Task: estimate the MACE-MPA-0 (machine-learned potential) result for monoclinic ordered InP$_{0.25}$As$_{0.5}$Sb$_{0.25}$ (Pm).
Answer: Hill-averaged shear modulus G$_H$ 19.47 GPa, aggregate Young's modulus Y (VRH) 51.70 GPa, highest Gamma-point phonon wavenumber of the calculated cell 281.2 1/cm, Poisson's ratio ν$_H$ in the Hill approximation 0.328, theoretical Vickers hardness (H$_v$, empirical model) 2.940 GPa and speed of sound (longitudinal, polycrystalline) 3.823 km s⁻¹